When the gas-phase ion-pair formation e⁻ + Ni(EtCp)(OH) → Ni(OH)⁺ + EtCp⁻ + e⁻ is calculated with PBE0-D3(BJ)//ωB97X-D3(BJ) (remark: not checked against measurements), the Eth (thermochemical, 0 K) is 10.13 eV.